one molybdenum atom incorporated on the silicon sublattice of NiSi at 5.0 Å below the Ni/Si-terminated (010) face (axis convention b < a < c) was studied in BEEF-vdW on rescaled rev-vdW-DF2 geometries (remark: the same calculation in rev-vdW-DF2 missed its lab check on pure metals), where its substitution energy (Mo taken from solid Mo, Si returned to solid Si) equals 2.79 eV.
Within r2SCAN+rVV10, one Ne atom in amorphous Zr2Al2O7 (at one cell's bottleneck, in a ring of 4 Al, 2 Zr and 6 O atoms, centred 1.69 Å from the nearest atom of the undisturbed glass, closest contact Ne to O 2.23 Å, at the transition state) (remark: a learned potential made the glass; bonds of the glass change) is found to have a harmonic wavenumber of the guest with the glass held still (highest mode) of 380 cm-1 and a harmonic wavenumber of the guest with the glass held still (2nd highest mode) of 280 cm-1.
An In atom (bonded to 6 O; 3.79 Å from the defect) at interstitial H (charge +1; as a hydroxyl; nearest metals In at 2.4 Å, In at 2.4 Å, In at 2.8 Å, In at 2.9 Å and In at 2.9 Å) in amorphous In-Ga-O with In:Ga = 3:1 was studied in LAK on r2SCAN geometries (remark: such values missed their lab check, which had only other elements; a learned potential made the glass), where its quadrupole coupling C_Q of ¹¹⁵In equals -337 MHz.
Within RPBE on r2SCAN geometries, substitutional Pt on the Ti site in amorphous Ti35Al15N50 (mean value over the sites sampled) (remark: not checked against measurements; a learned potential made the glass; some hops differ from the host atom's; only 1 site gave a value; sites were chosen for an easy hop of the host's atom) is found to have a binding energy to a neighbouring Ti vacancy (positive if they attract) of -0.19 eV and an activation energy of the vacancy hop relative to Ti's own (barrier difference less binding) of 0.42 eV.